DFT results

Bi2OSe2 (P4/nmm), (001) slab by HSE06, as a correction to r2SCAN+rVV10 → ionization energy (HSE06) 5.44 eV, hybrid-functional (HSE06) electron affinity at the most stable facet 4.43 eV
Zn4MnTe4S (I-4) by r2SCAN+rVV10 → compression modulus 54 GPa
Y5Zr3N8 (R-3m) by LDA → net magnetic moment μ 0.0 Bohr magnetons per atom
NaV2O4 (Pmmn) by r2SCAN+U → OH adsorption free energy 0.06 eV, η_OER 1.59 V, ΔG_O* − ΔG_OH* 0.48 eV, unsigned offset of the step free energy ΔG(OH → O) from 1.6 eV 1.12 eV
NaPd3InSn (P3m1) by r2SCAN → shear elastic modulus 42 GPa, elastic modulus 109 GPa
CoIr (I41/amd) by r2SCAN → maximum magnetic moment on an individual atom 1.86 μ_B, magnetization 0.86 T, Fermi-level spin polarization magnitude 27 %, energy of the lowest non-ferromagnetic order relative to the ferromagnetic state 4 meV per magnetic atom
Zn4BeS5 (I-4m2), (100) slab by r2SCAN → E_surf 0.6 J m-2
Cd4Te3Se (I-42m) by r2SCAN+rVV10 → mass density 5.71 g/cm^3, decomposition energy (negative if stable) 7 meV/atom, atomisation energy per atom 2.49 eV atom⁻¹
HfW2 (I4/mmm) by r2SCAN → enthalpy of formation 0.0 eV atom⁻¹
CdZn7In8Al8O32 (Fmm2) by r2SCANh → net magnetic moment μ 0.0 Bohr magnetons per atom
UCo3Si2 (C2/m), (001) surface by r2SCAN+rVV10 → E_surf 2.5 J m-2
MgC2Se2O6F6 (R-3) by HSE06+D3 → volume per atom 14 Å³ per atom